{"formula": "SiOCH, modeled as methylated amorphous SiO2 with 2.8 Si-CH3 and 1.4 OH per nm²", "case": "reaction O-H* + TaCl5 → O-TaCl4* + HCl at a full inhibitor layer of (dimethylamino)trimethylsilane (bound by SiMe3(NMe2) + H* → SiC3H9* + C2H7N; 0.7 per nm²), supercell area 1.45 nm², p_gas = 10 Pa", "xc": "transition-state theory on HSE06-D3(BJ)//r2SCAN+rVV10", "remark": "not checked against measurements; one patch of a glass that a learned potential made; the slab may have a lower form; with estimated vibrations", "log10 of the rate constant of the reaction from the adsorbed state in s⁻¹ (400 °C)": -3.2}
{"formula": "amorphous HfO2 with 6.7 OH/nm²", "case": "reaction AsH3 → AsH2* + H*, supercell area 1.19 nm², p_gas = 10 Pa", "xc": "transition-state theory on HSE06-D3(BJ)//r2SCAN+rVV10", "remark": "r2SCAN+rVV10 missed its lab check on sticking probabilities; one patch of a glass that a learned potential made; with estimated vibrations", "log10 of the rate constant of the reaction from the adsorbed state in s⁻¹ (250 °C)": -7.0}
{"formula": "amorphous Si3N4 with 4.3 NH2 and 4.3 NH per nm²", "case": "reaction N-H* + Ru(tmm)(CO)3 → N-Ru(CO)3(tmm·H)* (Ru(tmm)(CO)3 = tricarbonyl(trimethylenemethane)ruthenium) at a full inhibitor layer of trichloro(propyl)silane (bound by Si(nPr)Cl3 + H* → SiC3H7Cl2* + HCl; 2.6 per nm²), less one molecule per cell,, 1.16 nm² cell, gas at 10 Pa", "xc": "transition-state theory on ωB97M-V//r2SCAN+rVV10", "remark": "not checked against measurements; from a constrained structure, not a true saddle; its edge-sharing tetrahedra may be unusually reactive; one patch of a glass that a learned potential made; the slab has a lower form; the true top may be higher; with estimated vibrations", "log10 of the rate constant of the reaction from the adsorbed state in s⁻¹ (250 °C)": -1.6}
{"formula": "pristine W(110)", "case": "reaction [C2H5O]* + Mo(PhEt)2 → [C2H5O]Mo(PhEt)* + PhEt (Mo(PhEt)2 = bis(ethylbenzene)molybdenum) at a full inhibitor layer of ethanol (bound by EtOH → C2H5O* + ½ H2; 6.7 per nm²), supercell area 1.48 nm², p_gas = 10 Pa", "xc": "transition-state theory on optB88-vdW//r2SCAN+rVV10", "remark": "not checked against measurements; from a constrained structure, not a true saddle; its electronic state is in doubt; with estimated vibrations", "log10 of the rate constant of the reaction from the adsorbed state in s⁻¹ (250 °C)": -42.4}